Simulation summary

| crystal | functional | remark | thermochemical threshold at 0 K [eV] |
|---|---|---|---|
| gas-phase reaction e + TaF → Ta⁺ + F + 2e | PBE0-D3(BJ)//ωB97X-D3(BJ) | not checked against measurements; an atom's spin-orbit lowering may be too small | 13.27 |